compound; theory; remark; thermochemical threshold Eth(0 K) [eV]
gas-phase dissociative electron attachment e⁻ + Ti(vinyl)Cl3 → Ti(vinyl)Cl2⁻ (rearranged) + Cl; CCSD(T)//ωB97X-D3(BJ); "not checked against measurements; some of this molecule's thresholds have a large triples correction"; 2.68